Simulation summary

At the r²SCAN+rVV10 level, SbI5Cl6 in P-1 shows a centre of gravity of the occupied Cl 3p states with respect to the top of the valence band of -2.61 eV.

At the r2SCAN level, La<sub>2</sub>PdPt<sub>3</sub>As<sub>4</sub> in P-4m2 shows an ε<sub>1</sub> at 633 nm of 4.2 and an imaginary part of the dielectric function at 633 nm of 13.

According to r2SCAN, W<sub>2</sub>Mo<sub>3</sub>Si<sub>3</sub> in Ibam has a C44 of 118 GPa, a C55 of 115 GPa and a C66 of 155 GPa.

According to r2SCAN, KCuNpS<sub>3</sub> in Cmcm has a C44 of 5.5 GPa, a C55 of 34.2 GPa and a C66 of 19.3 GPa.

At the r²SCAN+rVV10 level, Na2Sc2UTe6 in C2/m shows a first-neighbor distance r(Sc–Te) of 2.94 angstrom, a first-neighbor distance r(U–Te) of 3.05 angstrom and a first-neighbor distance r(Na–Te) of 3.16 angstrom.

At the r2SCAN level, Ti<sub>3</sub>Rh<sub>4</sub>In in Pmma shows an indium 5p occupation number per atom of 2.4 and an E<sub>F</sub>-referenced center of mass of the occupied In 5p partial DOS of -3.75 eV.

According to r2SCAN, rhombohedral BaNbF6 in R-3m has a principal EFG component V<sub>zz</sub> at the Ba site of 10.7 ×10²¹ V/m², an asymmetry parameter of the electric field gradient at Ba of 0.00, a magnitude of C<sub>Q</sub>(Ba) of 61.3 MHz, a frequency of the uppermost Ba NQR line of 30.6 MHz, a principal EFG component V<sub>zz</sub> at the Nb site of -18.5 ×10²¹ V/m² and an asymmetry parameter of the electric field gradient at Nb of 0.00.

According to r2SCAN, ZrCo4Sn in F-43m has a tin 5p occupation number per atom of 3.2 and an E<sub>F</sub>-referenced center of mass of the occupied Sn 5p partial DOS of -4.12 eV.

According to r²SCAN+rVV10, Cs3BAs2 in C2/c has a m<sub>e</sub>* at 13° from [10−1] of 0.44 m₀, a m<sub>e</sub>* at 13° from [101] of 0.64 m₀ and an electron mass parallel to the b-axis of 1.2 m₀.

At the r²SCAN+rVV10 level, C<sub>9</sub>H<sub>18</sub>N<sub>2</sub>O<sub>4</sub> in P2<sub>1</sub> shows a bulk modulus B<sub>0</sub> of 11 GPa.

At the r2SCAN level, Zr<sub>2</sub>CuGa<sub>3</sub> in Fmmm shows a mean Bader basin volume V<sub>Bader</sub> of Zr of 15.3 Å^3, a mean Bader basin volume V<sub>Bader</sub> of Cu of 15.8 Å^3 and a mean Bader basin volume V<sub>Bader</sub> of Ga of 18.3 Å^3.

According to r2SCAN, Hf<sub>3</sub>TaMn<sub>4</sub> in P4/mmm has a Ta atomic magnetic moment μ(Ta) of -0.05 Bohr magnetons.